DFT results

According to GLLB-SC, half-Heusler TaFeSb has a mean electron mass of 0.37 electron masses.
At the r2SCAN level, ordered Hf0.25Ti0.75O2 (No. 71) (+3.6% biaxial strain in the (001) plane, other dimensions held) (remark: doubtful) shows a mean electron mass of 1.20 electron masses.